Computed values

titanium niobium silicide (TiNbSi4) (F222), ε_biax = +1.5% in the (100) plane, all other strains zero by revPBE → D(E) averaged from about 0.2 eV below to about 0.2 eV above EF 0.276 states/eV per atom
W (Im-3m) by r2SCAN → D(E) averaged from about 0.2 eV below to about 0.2 eV above EF 0.389 states/eV per atom, average electron speed at the Fermi level 8.459 10⁵ m/s